First-principles data

formula; system; method; remark; intrinsic coercive field from the path's steepest slope (forward) [MV/cm]; intrinsic coercive field from the path's steepest slope (backward) [MV/cm]
HfO2, polar orthorhombic phase (Pca21); (011) film at +1% biaxial strain, uniform polarization reversal through the tetragonal structure; LDA; "the same calculation in r2SCAN+rVV10 missed its lab check; the tetragonal structure is no minimum here, so the path may pass by others; real films switch at far lower fields"; 18.4; 18.4
HfO2:Al (Pca2₁, 6.25% cation-site substitution, 1.56% of O sites vacant for charge balance); (001) film at -3% biaxial strain, one quasi-random Hf30Al2O63 cell, uniform polarization reversal with the polar and spacer layers swapping roles; LDA; "the same calculation in r2SCAN+rVV10 missed its lab check; real films switch at far lower fields"; 11.9; 9.5
Ce-doped Pca21 ZrO2, 6.25% of cation sites, with (010)-layered dopants occupying adjacent cation planes in sequence; stress-free, Zr30Ce2O64 cell, uniform polarization reversal through the tetragonal structure; LDA; "the same calculation in r2SCAN+rVV10 missed its lab check; real films switch at far lower fields"; 9.0; 9.0
polar orthorhombic (Pca21) ZrO2 with Ca on 3.12% of the cation sites and compensating vacancies on 1.56% of the O sites; (001) film at -1% biaxial strain, one quasi-random Zr31CaO63 cell, uniform polarization reversal with the polar and spacer layers swapping roles; r²SCAN; "the same calculation in r2SCAN+rVV10 missed its lab check; real films switch at far lower fields"; 8.0; 6.9